First-principles data

V2GaGe2 in Cmce, no. 64 by r²SCAN => Fermi-level density of states 0.53 per eV per atom